Computed values

## methylated amorphous SiO2 with 2.8 Si-CH3/nm² and 1.4 OH/nm² (model of SiOCH), dicarbonyl(cyclopentadienyl)(ethyl)ruthenium adsorbed, surface cell area 1.45 nm²
transition-state theory on r2SCAN+rVV10 results
remark: not checked against measurements; one patch of a glass that a learned potential made; the slab may have a lower form
activation energy for molecular desorption from the Arrhenius equation at 250 °C: 0.65 eV
log10 of the prefactor of molecular desorption in s⁻¹ at 250 °C: 18.4
lg(k_des/s⁻¹), molecular desorption, T = 150 °C: 10.6
lg(k_des/s⁻¹), molecular desorption, T = 250 °C: 12.1
lg(k_des/s⁻¹), molecular desorption, T = 350 °C: 13.1